EuRbS4Si (P212121, orthorhombic) | hybrid DFT (HSE06) | computed band-gap energy 1.0 eV
Cu2F3 (C2/c, monoclinic) | hybrid DFT (HSE06) | computed band-gap energy 0.0 eV
Ni5SiTi (P4/mmm, tetragonal) | hybrid DFT (HSE06) | computed band-gap energy 0.0 eV
Cu(NO3)2 (cupric nitrate) (P-1, triclinic) | hybrid DFT (HSE06) | computed band-gap energy 3.4 eV
ZrS2 (zirconium(IV) sulfide) (P63mc, hexagonal) | GW (G0W0 from r2SCAN) | computed band-gap energy 2.0 eV [observed: ZrS2 (P-3m1): band gap 1.68 eV (n-type)]
AmBrCl (Pnma) | hybrid DFT (HSE06) | computed band-gap energy 2.3 eV
EuI4Sr (P2/m, monoclinic) | hybrid DFT (HSE06) | computed band-gap energy 3.2 eV
Ag2F8InPb (P-1, triclinic) | hybrid DFT (HSE06) | computed band-gap energy 0.4 eV
AuPdSb2 (P-3m1, trigonal) | DFT (r2SCAN) | computed band-gap energy 0.0 eV
BaBiCl6Li (P312, trigonal) | hybrid DFT (HSE06) | computed band-gap energy 4.9 eV
N2NpSbU (I4mm, tetragonal) | hybrid DFT (HSE06) | computed band-gap energy 0.0 eV
CsDyI6Pb (P312, trigonal) | hybrid DFT (HSE06) (remark: 4f levels left out) | computed band-gap energy 4.0 eV